## Sc2AlInN4(010) surface in No. 8, 4.7 Å thick film
GGA-PBEsol results
ionization energy: 4.19 eV

## WMo3Te5Se3 in No. 6
rev-vdW-DF2 results
hole mass (harmonic mean over directions): 1.713 m_e